Computed values

Be5C2H2 in P63mc by r2SCAN => total magnetic moment per atom 0.00 μB per atom
BiTlO4 in #43 by r2SCAN => formation enthalpy -0.81 eV atom⁻¹
NiBi3O6 in #2 by r2SCAN+U+rVV10 => formation enthalpy -1.24 eV atom⁻¹
PtIr3Mn2Cr2 (113) surface in #115 by r2SCAN => electron work function 4.63 eV